First-principles data

unsupported (0001) film of hexagonal (P-3m1) La2O3, 6 cation layers thick, indexed on a 3.9 × 3.9 × 6.1 Å cell, 2×2 cell, bare, doped with 2 N for O and 1 O vacancy per 53 Å² cell, dopants in the second cation layer | r2SCAN on r2SCAN+rVV10 geometries (remark: not checked against measurements) | energy of solution of nitrogen from NH3, releasing H2O: 3.999 eV per N | doping-induced change in the vacuum level difference (dopant-side surface minus opposite surface): -0.47 eV
slab model of the monoclinic HfO2 (001) surface (P21/c, free-standing, 6 cation layers), 2×1 cell, bare, doped with 1 N for O and 1 F for O per 53 Å² cell, dopants in the middle layers | r2SCAN on r2SCAN+rVV10 geometries (remark: not checked against measurements) | N dopant solution energy vs. HF and NH3 taken in and H2O expelled: 1.972 eV per N | unsigned change in vacuum-level step relative to the undoped film: 0.46 eV